Simulation summary

Formula	System	Functional	Remark	Result
N dangling bond with three Ga back bonds close to the interface of HfO2 on (0001) GaN	1.1 Å into the GaN from interface 2, the N face, (000-1), of GaN against HfO2, total charge +1, reaction: N-H + H on an anion → bare N + H2	DFT-r2SCAN	one path at one site in one model; the end was held apart, and is no minimum; a doubtful saddle; no saddle lies above both ends; only H's modes are counted; not checked against measurements	zero-point correction to the forward barrier (with hydrogen) -0.237 eV; zero-point correction to the forward barrier (with deuterium) -0.168 eV; zero-point correction to the reverse barrier (with hydrogen) 0.000 eV; zero-point correction to the reverse barrier (with deuterium) 0.000 eV; zero-point correction to the reaction energy (with hydrogen) -0.237 eV; zero-point correction to the reaction energy (with deuterium) -0.168 eV
HCOOH* → CHOH* + O* on Cp-precovered Mo(110) (2.3 Cp/nm²)	in-plane cell area 1.75 nm²	rev-vdW-DF2	the barrier may be too high, as the path starts above the reactants' lowest state	zero-point correction to the forward barrier -0.03 eV
V_O near the a-SiO2/1L-MoS2 interface	4.5 Å into the amorphous SiO2 from interface 1, total charge 0, reaction: Si-Si + H2 → Si-H + H-Si	r2SCAN+rVV10	one path at one site in one model; may include a change elsewhere in the stack; only H's modes are counted; not checked against measurements	zero-point correction to the forward barrier (with hydrogen) 0.073 eV; zero-point correction to the forward barrier (with deuterium) 0.052 eV; zero-point correction to the reverse barrier (with hydrogen) -0.118 eV; zero-point correction to the reverse barrier (with deuterium) -0.084 eV; zero-point correction to the reaction energy (with hydrogen) 0.191 eV; zero-point correction to the reaction energy (with deuterium) 0.135 eV
threefold-coordinated O with a dangling bond (bonded to three Hf) near the a-HfO2/monolayer-MoS2 interface	1.4 Å into the amorphous HfO2 from interface 2, total charge +1, reaction: O-H + H on an anion → bare O + H2	r2SCAN+rVV10	one path at one site in one model; more than one step, with one saddle converged; only H's modes are counted; not checked against measurements	zero-point correction to the forward barrier (with hydrogen) -0.204 eV; zero-point correction to the forward barrier (with deuterium) -0.144 eV; zero-point correction to the reverse barrier (with hydrogen) -0.046 eV; zero-point correction to the reverse barrier (with deuterium) -0.032 eV; zero-point correction to the reaction energy (with hydrogen) -0.158 eV; zero-point correction to the reaction energy (with deuterium) -0.112 eV
V_O defect in the interface region of GeO2 on Ge(001)	5.1 Å into the amorphous GeO2 from interface 2, total charge 0, reaction: Ge-Ge + HF → Ge-F + H-Ge	DFT-r2SCAN	one path at one site in one model; may include a change elsewhere in the stack; only H's modes are counted, with one too many at the saddle; not checked against measurements	zero-point correction to the forward barrier (with hydrogen) -0.060 eV; zero-point correction to the forward barrier (with deuterium) -0.043 eV; zero-point correction to the reverse barrier (with hydrogen) -0.002 eV; zero-point correction to the reverse barrier (with deuterium) -0.001 eV; zero-point correction to the reaction energy (with hydrogen) -0.058 eV; zero-point correction to the reaction energy (with deuterium) -0.041 eV
N vacancy in the vicinity of the a-Si3N4/a-Al2O3 interface	0.3 Å into the amorphous Si3N4 from interface 1, total charge +1, reaction: among the atoms of the N vacancy + H2, a step that breaks Si-Si, Al-O, Al-O and H-H and forms Si-H, Si-H, Al-O and Al-H	DFT-r2SCAN	one path at one site in one model; a more direct path may be much lower; only H's modes are counted; not checked against measurements	zero-point correction to the forward barrier (with hydrogen) -0.039 eV; zero-point correction to the forward barrier (with deuterium) -0.027 eV; zero-point correction to the reverse barrier (with hydrogen) -0.077 eV; zero-point correction to the reverse barrier (with deuterium) -0.055 eV; zero-point correction to the reaction energy (with hydrogen) 0.039 eV; zero-point correction to the reaction energy (with deuterium) 0.027 eV
dangling bond on an As atom bonded to two Ga atoms and one In atom close to the In0.5Ga0.5As(110)/Al2O3 interface	1.1 Å into the In0.5Ga0.5As from interface 2, the lower (110) face of In0.5Ga0.5As against Al2O3, total charge 0, reaction: As-H + HF → As-F + H2	DFT-r2SCAN	one path at one site in one model; an end point may not be fully relaxed; more than one step, with one saddle converged; the path dips below its start; the path dips below its end; only H's modes are counted; not checked against measurements	zero-point correction to the forward barrier (with hydrogen) -0.094 eV; zero-point correction to the forward barrier (with deuterium) -0.067 eV; zero-point correction to the reverse barrier (with hydrogen) -0.002 eV; zero-point correction to the reverse barrier (with deuterium) -0.002 eV; zero-point correction to the reaction energy (with hydrogen) -0.092 eV; zero-point correction to the reaction energy (with deuterium) -0.065 eV
an O vacancy near the interface of orthorhombic Hf0.5Zr0.5O2(100) on amorphous Al2O3	1.3 Å into the amorphous Al2O3 from interface 1, total charge 0, reaction: the O vacancy + H2 → 2 H on its cations	DFT-r2SCAN	one path at one site in one model; the H2 is bound to the site; the reactants have a lower arrangement; only H's modes are counted, with one too many at the saddle; not checked against measurements	zero-point correction to the forward barrier (with hydrogen) -0.062 eV; zero-point correction to the forward barrier (with deuterium) -0.044 eV; zero-point correction to the reverse barrier (with hydrogen) 0.004 eV; zero-point correction to the reverse barrier (with deuterium) 0.003 eV; zero-point correction to the reaction energy (with hydrogen) -0.065 eV; zero-point correction to the reaction energy (with deuterium) -0.046 eV
Si₂Ge≡Si• centre near the interface of SiO2 on Si0.5Ge0.5(001) pseudomorphically strained to Si	0.8 Å into the Si0.5Ge0.5 from interface 2, total charge 0, reaction: Si• + HCl → Si-Cl + H	DFT-r2SCAN	one path at one site in one model; a route with other bond changes is lower; the released atom ends up bonded, not free; more than one step, with one saddle converged; only H's modes are counted; not checked against measurements	zero-point correction to the forward barrier (with hydrogen) -0.136 eV; zero-point correction to the forward barrier (with deuterium) -0.097 eV; zero-point correction to the reverse barrier (with hydrogen) -0.123 eV; zero-point correction to the reverse barrier (with deuterium) -0.087 eV; zero-point correction to the reaction energy (with hydrogen) -0.014 eV; zero-point correction to the reaction energy (with deuterium) -0.010 eV
O vacancy near the HfO2/Ga-terminated GaAs(001) interface	0.1 Å into the GaAs from interface 1, the upper cation-terminated (001) face of GaAs against HfO2, total charge +1, reaction: H in the O vacancy → the vacancy + H on a nearby anion	DFT-r2SCAN	one path at one site in one model; only H's modes are counted; not checked against measurements	zero-point correction to the forward barrier (with hydrogen) -0.054 eV; zero-point correction to the forward barrier (with deuterium) -0.038 eV; zero-point correction to the reverse barrier (with hydrogen) -0.175 eV; zero-point correction to the reverse barrier (with deuterium) -0.124 eV; zero-point correction to the reaction energy (with hydrogen) 0.121 eV; zero-point correction to the reaction energy (with deuterium) 0.086 eV
Si dangling bond back-bonded to two O and one Ge near the SiO2/Ge(001) interface	1.1 Å into the amorphous SiO2 from interface 2, total charge +1, reaction: Si-H → bare Si + H in a nearby bond	DFT-r2SCAN	one path at one site in one model; a route with other bond changes is lower; more than one step, with one saddle converged; only H's modes are counted, with one too many at the saddle; the same calculation in HSE06 missed its lab check	zero-point correction to the forward barrier (with hydrogen) -0.068 eV; zero-point correction to the forward barrier (with deuterium) -0.048 eV; zero-point correction to the reverse barrier (with hydrogen) -0.007 eV; zero-point correction to the reverse barrier (with deuterium) -0.005 eV; zero-point correction to the reaction energy (with hydrogen) -0.061 eV; zero-point correction to the reaction energy (with deuterium) -0.043 eV
O vacancy in the vicinity of the a-SiO2/a-Al2O3 interface	0.5 Å into the amorphous SiO2 from interface 1, total charge +2, reaction: H in the O vacancy + H on a nearby anion → the vacancy + H2	DFT-r2SCAN	one path at one site in one model; an end point may not be fully relaxed; the products have a lower arrangement; only H's modes are counted; not checked against measurements	zero-point correction to the forward barrier (with hydrogen) -0.161 eV; zero-point correction to the forward barrier (with deuterium) -0.114 eV; zero-point correction to the reverse barrier (with hydrogen) 0.059 eV; zero-point correction to the reverse barrier (with deuterium) 0.042 eV; zero-point correction to the reaction energy (with hydrogen) -0.220 eV; zero-point correction to the reaction energy (with deuterium) -0.156 eV
regular Si-N bond near the interface of nitrided SiO2 on Si0.75Ge0.25(110) strained to Si	0.2 Å into the amorphous SiO2 from interface 1, total charge 0, reaction: Si-N + H2 → Si-H + H-N	DFT-r2SCAN	one path at one site in one model; may include a change elsewhere in the stack; only H's modes are counted; not checked against measurements	zero-point correction to the forward barrier (with hydrogen) -0.021 eV; zero-point correction to the forward barrier (with deuterium) -0.015 eV; zero-point correction to the reverse barrier (with hydrogen) -0.120 eV; zero-point correction to the reverse barrier (with deuterium) -0.085 eV; zero-point correction to the reaction energy (with hydrogen) 0.099 eV; zero-point correction to the reaction energy (with deuterium) 0.070 eV
threefold-coordinated C atom with one dangling bond and three Si neighbours, near the interface between SiO2 and the polar (0001) and (000-1) faces of 4H-SiC (model no. 4)	0.7 Å into the 4H-SiC from interface 2, the C face, (000-1), of 4H-SiC against SiO2, total charge 0, reaction: C• + H2 → C-H + H	DFT-r2SCAN	one path at one site in one model; only H's modes are counted; the same calculation in HSE06 missed its lab check	zero-point correction to the forward barrier (with hydrogen) -0.096 eV; zero-point correction to the forward barrier (with deuterium) -0.068 eV; zero-point correction to the reverse barrier (with hydrogen) -0.073 eV; zero-point correction to the reverse barrier (with deuterium) -0.052 eV; zero-point correction to the reaction energy (with hydrogen) -0.022 eV; zero-point correction to the reaction energy (with deuterium) -0.016 eV